Simulation summary

LAK on r2SCAN geometries gives a Zn atom (bonded to 5 O at 1.95 to 2.42 Å) in amorphous InGaZnO4 (defect-free, quenched sample 8) (remark: such values missed their lab check; a learned potential made the glass) a C_Q (e²qQ/h) of ⁶⁷Zn of 31.5 MHz.